Simulation summary

[vdW-DF-cx] D8₈ Mn5Si3: ΔH_f = -0.38 eV per atom [experimental value: formation enthalpy = -48 kcal/mol (D88, 298 K)]